Computed values

| crystal | space group | system | theory | surface energy per unit area [J m⁻²] |
|---|---|---|---|---|
| FrK$_{2}$CrO$_{4}$ | I-42m | (100) surface, slab thickness = 6.4 Å | GGA-PBEsol | 0.27 |